Crystal	Space group	Case	Functional	Remark	Result
rhombohedral CdHg2Zn2Se5	R3m, No. 160	-	PET-OMAD-S (machine-learned potential)	-	lowest zone-centre optic mode frequency (negative when imaginary) 19.38 cm-1
orthorhombic ordered AlP0.5Sb0.5	Pmn21, No. 31	with the lattice vectors of Ga2PSb	r2SCAN	-	⟨dNN⟩ 2.436 Å; mean bond length between the Al site and its 4 nearest neighbours 2.513 Å
rhombohedral Hf3S2SeTe3	R3, No. 146	-	rVV10	-	K0 32 GPa
monoclinic Cs2Rb2AuI2Cl	P2/m, No. 10	-	r2SCAN	-	enthalpy of formation -1.54 eV per atom
NiAu3	P4/mmm	-3% biaxial strain in the (001) plane	PBEsol	-	lowest zone-centre optic mode frequency (negative when imaginary) 62.15 cm-1
hexagonal HfPdSi	P-6m2, No. 187	-	LDA	-	enthalpy of formation -0.90 eV per atom
tetragonal Ba2AuO4	I4/mmm, No. 139	-	SevenNet-l3i5 (machine-learned potential)	-	stiffness matrix element C44 33.72 GPa; ν (Hill average) 0.314; longitudinal acoustic velocity (polycrystalline average) 4.440 km/s; transverse wave speed cT in a polycrystalline solid 2.314 km/s; Debye temperature ΘD from the average sound velocity 298.7 K
hexagonal CsSrCO3F	P-6m2, No. 187	under biaxial strain of +1.5% in the (11-20) plane, other dimensions fixed	r2SCAN	without LO-TO splitting	highest-frequency Γ mode without LO–TO splitting 1442 cm-1